Simulation summary

According to DFT (r2SCAN), rhombohedral In₂Ga₂Al₃As₇ (R3m) has a calculated band-gap energy of 0.7 eV. According to DFT-PBEsol, NiAg5In4 (C2/m) has a Debye temperature derived from elastic moduli of 162.0 K.